Calculated properties

Calculations on an added Cu atom in a-SiN:H (H content 20 at.%) (q = 0, average of the lowest-energy sites of the cells) with r²SCAN (remark: this method missed its lab check; the glass is a bond-switching model; the guest binds to a flaw of the glass in some cells) yield a nearest-neighbour distance from Cu of 1.85 angstrom. With r²SCAN, we obtain for Cu interstitial at the Lomer dislocation in elemental silicon (Fd-3m) (Burgers vector 1/2⟨110⟩, line along ⟨110⟩, glide plane (001), core structure: 5/7 ring, one defect per 15.4 Å of line) (remark: the crystal between the cell's cores is strongly sheared) a Cu nearest-neighbour distance at the dislocation core (q = +1) of 2.4 angstrom, a q_Löwdin(Cu) at the dislocation core, defect charge q = +1 of 0.80 e, a distance from the dislocation core center to the most stable site, q = +1 of 2.5 angstrom and an excess Voronoi volume, in the undecorated dislocation core, of the lowest-energy site for defect charge +1 of 12.8 %. With r²SCAN, we obtain for an extra Cu atom in amorphous Zr2Al2O7 (charge +1, mean over cells' lowest sites) (remark: this method missed its lab check; a learned potential made the glass) a nearest-neighbour distance from Cu of 1.87 angstrom. Calculations on Cu on Ta's site at the 1/2⟨111⟩ screw dislocation in Ta (Im-3m) (Burgers vector 1/2⟨111⟩, line along ⟨111⟩, one defect per 8.5 Å of line) with PBEsol yield a shortest interatomic distance to Cu at the core of 2.68 angstrom, a Löwdin Q(Cu), core site of 0.67 e, a distance from the dislocation core center to the most stable site of 3.1 angstrom and an excess Voronoi cell volume at its preferred segregation site in the solute-free core of 0.6 %. With RPBE, we obtain for substitutional Cu solute on the Co site at the core of a basal-slip ⟨a⟩ edge dislocation in cobalt metal (P63/mmc) (dislocation with 1/3⟨11-20⟩ Burgers vector on the (0001) slip plane, line parallel to ⟨1-100⟩, supercell length 8.7 Å per defect along the line) a shortest interatomic distance to Cu at the core of 2.46 angstrom, a Löwdin Q(Cu), core site of 0.38 e, a Hirshfeld moment on the Cu atom at the dislocation core of 0.08 μ_B, a distance from the dislocation core center to the most stable site of 3.1 angstrom and an excess Voronoi cell volume at its preferred segregation site in the solute-free core of 6.3 %. Calculations on Cu_W at the 71° mixed 1/2⟨111⟩ dislocation in wolfram (Im-3m) (1/2⟨111⟩(110) slip system, dislocation line along ⟨111⟩, one defect every 8.2 Å along the dislocation) with PBEsol yield a shortest interatomic distance to Cu at the core of 2.46 angstrom, a Löwdin Q(Cu), core site of 0.66 e, a distance from the dislocation core center to the most stable site of 1.3 angstrom and an excess Voronoi cell volume at its preferred segregation site in the solute-free core of -3.1 %. With r²SCAN, we obtain for Cu interstitial at the 90° Shockley partial dislocation in germanium (Fd-3m) (Burgers vector 1/6⟨112⟩, line along ⟨110⟩, glide plane (111), core structure: glide set, with the double-period reconstruction, one defect per 16.1 Å of line) a Cu nearest-neighbour distance at the dislocation core (q = -1) of 2.29 angstrom, a q_Löwdin(Cu) at the dislocation core, defect charge q = -1 of 0.73 e, a distance from the dislocation core center to the most stable site, q = -1 of 4.4 angstrom and an excess Voronoi volume, in the undecorated dislocation core, of the lowest-energy site for defect charge -1 of 2.2 %. With r²SCAN, we obtain for Cu interstitial in amorphous SiBCN with an H content of 8% (q = +2, average of the lowest-energy sites of the cells) (remark: this method missed its lab check; the glass is a bond-switching model; the guest binds to a flaw of the glass in some cells; an electronic state is unsure) a nearest-neighbour distance from Cu of 1.94 angstrom. With r²SCAN, we obtain for an extra Cu atom in amorphous SiO2 with one OH group to six Si (charge -1, mean over cells' lowest sites) (remark: this method missed its lab check; the glass is a bond-switching model) a nearest-neighbour distance from Cu of 1.59 angstrom. With r²SCAN, we obtain for copper interstitial in amorphous TiO2 (q = +2, average of the lowest-energy sites of the cells) (remark: this method missed its lab check; a learned potential made the glass) a nearest-neighbour distance from Cu of 1.89 angstrom. Calculations on Cu_i at the As-terminated core of the Lomer dislocation in gallium monoarsenide (F-43m) (Burgers vector 1/2⟨110⟩, line along ⟨110⟩, glide plane (001), core structure: 5/7 ring, one defect per 16.0 Å of line) with r²SCAN (remark: the crystal between the cell's cores is strongly sheared) yield a Cu nearest-neighbour distance at the dislocation core (q = -1) of 2.35 angstrom, a q_Löwdin(Cu) at the dislocation core, defect charge q = -1 of 0.72 e, a distance from the dislocation core center to the most stable site, q = -1 of 3.7 angstrom and an excess Voronoi volume, in the undecorated dislocation core, of the lowest-energy site for defect charge -1 of 11.6 %. Calculations on copper interstitial in amorphous TiSi2O6 (q = +2, average of the lowest-energy sites of the cells) with r²SCAN (remark: this method missed its lab check; a learned potential made the glass) yield a nearest-neighbour distance from Cu of 1.81 angstrom. With r²SCAN, we obtain for Cu occupying an interstitial site at an APB on the (110) plane of aluminium arsenide (F-43m) (after a lateral shift from the ideal structure, charge state +1) a nearest-neighbor distance of Cu at the most stable fault site of 2.452 angstrom and a dNN(Cu) far from the fault of 2.487 angstrom. Calculations on copper replacing iridium at the 60-degree (1/2)⟨110⟩ dislocation in iridium (Fm-3m) (1/2⟨110⟩(111) slip system, dislocation line along ⟨110⟩, one defect every 8.1 Å along the dislocation) with PBEsol yield a distance between Cu and its closest neighboring atom in the bulk of 2.7 angstrom and a q_Löwdin(Cu), bulk of 0.56 e. Calculations on an extra copper atom in amorphous hydrogenated silicon carbide (a-SiC:H) with H content of 42% (q = -1, average of the lowest-energy sites of the cells) with r²SCAN (remark: this method missed its lab check; the glass is a bond-switching model) yield a nearest-neighbour distance from Cu of 1.70 angstrom. Calculations on copper interstitial in amorphous LaAlO3 (q = -1, average of the lowest-energy sites of the cells) with r²SCAN (remark: this method missed its lab check; a learned potential made the glass) yield a nearest-neighbour distance from Cu of 1.98 angstrom. Calculations on a single Cu impurity in phosphosilicate glass at 1 P : 8 Si (q = +1, average of the lowest-energy sites of the cells) with r²SCAN (remark: this method missed its lab check; the glass is a bond-switching model) yield a nearest-neighbour distance from Cu of 1.90 angstrom. Calculations on copper interstitial in amorphous Ga2O3 (q = +2, average of the lowest-energy sites of the cells) with r²SCAN (remark: this method missed its lab check; a learned potential made the glass) yield a nearest-neighbour distance from Cu of 1.85 angstrom. Calculations on an extra Cu atom in amorphous SiOₓ with x = 1.75 (charge -1, mean over cells' lowest sites) with r²SCAN (remark: this method missed its lab check; the glass is a bond-switching model) yield a nearest-neighbour distance from Cu of 1.81 angstrom. Calculations on a single Cu interstitial in silicon-rich amorphous SiN:H with 13% H content (q = +1, average of the lowest-energy sites of the cells) with r²SCAN (remark: this method missed its lab check; the glass is a bond-switching model) yield a nearest-neighbour distance from Cu of 1.96 angstrom. With r²SCAN, we obtain for copper interstitial in amorphous Na2Si2O5 (q = +2, average of the lowest-energy sites of the cells) (remark: this method missed its lab check; a learned potential made the glass) a nearest-neighbour distance from Cu of 1.90 angstrom. Calculations on copper interstitial in amorphous ZrSiO4 (q = +1, average of the lowest-energy sites of the cells) with r²SCAN (remark: this method missed its lab check; a learned potential made the glass) yield a nearest-neighbour distance from Cu of 1.85 angstrom. Calculations on Cu_Si at the C-core 30° Shockley partial in the basal plane of carborundum (P63mc) (4H polytype, Burgers vector 1/3⟨1-100⟩, line along ⟨11-20⟩, glide plane (0001), core structure: glide set, with its core atoms paired along the line, one defect per 12.3 Å of line) with r²SCAN yield a dNN(Cu), bulk, q = -1 of 1.99 angstrom, a Löwdin atomic charge on Cu in the bulk (q = -1) of 1.12 e and a Hirshfeld μ(Cu), bulk site, charge state -1 of 0.62 μ_B.